clean Cu(111) surface, reaction [C8H17S]* + HfCl4 → Cl* + [C8H17S]HfCl3 at a full inhibitor layer of 1-octanethiol (bound by OctSH → C8H17S* + ½ H2; 6.1 per nm²), less one molecule per cell,, supercell area of 1.48 nm² | r2SCAN+rVV10 (remark: not checked against measurements; the separated products may be too high) | reaction energy (from the separated reactants to the separated products): 1.39 eV
Si(100)-(2×1), with one H on each dimer atom, reaction Si-H* + RuCpEt(CO)2 → Si-Ru(C5H5)(CO)2* + C2H6 (RuCpEt(CO)2 = dicarbonyl(cyclopentadienyl)(ethyl)ruthenium), 1.18 nm² cell | rev-vdW-DF2//r2SCAN+rVV10 (remark: not checked against measurements) | reaction energy (from the separated reactants to the adsorbed products): -1.91 eV | reaction energy (from the separated reactants to the separated products): -1.68 eV | desorption energy of the gaseous product: 0.22 eV
amorphous HfO2 surface with an OH density of 6.7 nm⁻², reaction [I]* + HfCp(NMe2)3 → NMe2* + [I]Hf(C5H5)(NMe2)2 (HfCp(NMe2)3 = (cyclopentadienyl)tris(dimethylamido)hafnium) at a full inhibitor layer of iodoethane (bound by EtI → C2H5* + I*; 1.7 per nm²), less one molecule per cell,, supercell area of 1.19 nm² | r2SCAN+rVV10 (remark: not checked against measurements; in the adsorbed product the ligand only bridges to the surface; one patch of a glass that a learned potential made) | reaction energy (from the separated reactants to the adsorbed products): -0.26 eV
methylated amorphous SiO2 as a model for SiOCH, with 2.8 Si–CH3 nm⁻² and 1.4 OH nm⁻², reaction O-H* + acetone → O-(acetone·H)*, supercell area of 1.45 nm² | optB88-vdW//r2SCAN+rVV10 (remark: not checked against measurements; one patch of a glass that a learned potential made; the slab may have a lower form) | reaction energy (from the separated reactants to the adsorbed products): -0.47 eV
bare W(110), reaction HfI4 → HfI4* (between the inhibitors) at a full inhibitor layer of pyridine (bound by pyridine → C5H4N* + ½ H2; 4.7 per nm²), less one molecule per cell,, 1.48 nm² cell | optB88-vdW//r2SCAN+rVV10 (remark: not checked against measurements; the inhibitors move aside, over an unknown barrier) | reaction energy (from the separated reactants to the adsorbed products): -1.37 eV
surface reaction SiF(ads) → F(ads) + Si(ads) on Si-terminated t-WSi2(112), t = tetragonal | rev-vdW-DF2 (remark: not checked against measurements; the surface itself rearranges) | reaction energy (each species adsorbed separately): -0.64 eV
reaction Ru(dmpd)2* + O* → Ru(CH3C(CH)CHC(CH2)CH3)(dmpd)* + OH* on Ru(10-15), dmpd: 2,4-dimethylpentadienyl | RPBE//rev-vdW-DF2 (remark: this method puts whole depositions too far uphill) | reaction energy (each species adsorbed separately): -1.21 eV
surface reaction CHCHC_ads → CHC_ads + CH_ads on RuAl(100), Al termination | RPBE//rev-vdW-DF2 (remark: not checked against measurements) | reaction energy (each species adsorbed separately): 1.00 eV